Simulation summary

aqueous-phase [Cd(C2H8N2)(OH)(H2O)3]+, octahedral, singlet, ligand bound by 2 amine N; ligand, in any protonation state: ethylenediamine by B3LYP-D4/C-PCM with 12 explicit outer waters -> mean bond length from Cd to the ligand's amine N 2.343 Å, mean bond length from Cd to hydroxide 2.240 Å, mean bond length from Cd to water 2.462 Å, number of hydrogen bonds donated to the outer waters 8, number of hydrogen bonds accepted from the outer waters 5